Simulation summary

| formula | system | functional | remark | smallest-magnitude principal value of the ⁴³Ca hyperfine tensor [MHz] | ⁴³Ca hyperfine tensor eigenvalue of intermediate absolute value [MHz] | Ca-43 hyperfine principal value with the largest modulus [MHz] |
|---|---|---|---|---|---|---|
| wurtzite GaN | aluminum replacing gallium paired with calcium replacing gallium, charge 0, spin 1/2, about C1 symmetry, nucleus: Ca with 4 N at 2.20 to 2.26 Å, part of the defect, 2.26 Å from the atom with the most spin | DFT-HSE06 | the isotropic part lacks core polarization | -5.03 | -5.08 | -26.0 |